Compound; Method; Radiative electron capture coefficient [10⁻¹³ cm³/s]
arsenic in GaN; HSE06 momentum matrix elements and transition energies; 5.45